DFT results

According to r2SCAN+rVV10, the (10-17) surface of Sn4As3 [R-3m] has a surface formation energy of 0.55 J/m^2.
According to DFT-r2SCAN, Pb4Hf3TiO12 [Pm] has a r2SCAN high-frequency relative permittivity of 5.57.